{"compound": "Cs2AgBiI2Br4", "space_group": "I4/mmm", "method": "r²SCAN", "remark": "doubtful: the cell and its end members may not have kept one structure", "energy relative to the composition-weighted average of Cs2AgBiBr6 and Cs2AgBiI6 in their Fm-3m forms [meV per atom]": 7.371}